Simulation summary

Crystal & System & Theory & Remark & Result \\
\hline
amorphous In-Zn oxide (In:Zn = 1:1) & O atom (bonded to 2 In and 2 Zn; 3.06 Å from the defect) at an O vacancy (charge +2; the missing O was bonded to 4 In; nearest metals In at 2.1 Å, In at 2.3 Å, In at 2.3 Å, In at 2.6 Å and Zn at 3.0 Å) & HSE06 on r²SCAN geometries & such values missed their lab check; a learned potential made the glass & C_Q(¹⁷O) 3.21 MHz \\
Ru(0001), with a full layer of H in fcc hollows & surface Ru atom (bonded to 2 H and 9 Ru; level with the adsorbate-free surface's top heavy atom; one of 3 alike) beside reacted Ta(NMe2)5 (turned into C10H31N5Ta (with H from the slab, with no bond to the surface)), coverage 0.99 per nm² & r²SCAN on r²SCAN+rVV10 geometries & other products may be lower & atoms-in-molecules (AIM) charge on Ru in the ground state 0.10 e; final-state partial charge on Ru from Bader analysis, including the charge of the core hole -0.20 e \\